Calculated properties

Compound; Symmetry; System; Functional; Nearest-neighbor P-Ga distance (charge state -1) [Å]; Displacement of P from the lattice site in charge state -1 [Å]
β-gallium oxide; C2/m; P_O defect, 4i lattice site, nearest-neighbour shell of 3 Ga atoms, mean separation 1.87 Å; r2SCAN; 2.17; 0.56